Bi3Te2Se (space group P-3m1), neutral V_Te (site 2 of 2), vs. pure elements, 36 atoms/cell by SCAN (remark: doubtful: it includes the strain energy of another functional's geometry) → defect formation energy 1.64 eV
Sr2MnSi2O7 melilite, neutral Sr_Mn, vs. pure elements, 48 atoms/cell by hybrid DFT (HSE06) → defect formation energy -1.11 eV